Simulation summary

Within r²SCAN+D3(BJ), δ-gallium monoselenide (under uniaxial strain of +2% in the [11-20] direction) (remark: without LO-TO splitting) is found to have a highest phonon wavenumber at q = 0 (without LO–TO splitting) of 308 1/cm. Measurements on unstrained GaSe (ε, P-6m2) find a highest zone-centre phonon of 307.8 cm⁻¹ (298 K, A1' mode, Raman).

Within HSE06, CsTlLi2Sn2S4 (Cm) (remark: doubtful: it relaxed to a cell whose proportions differ from the given one's by over 8%) is found to have a lowest zone-center optical phonon frequency (negative if imaginary) of 20.14 1/cm.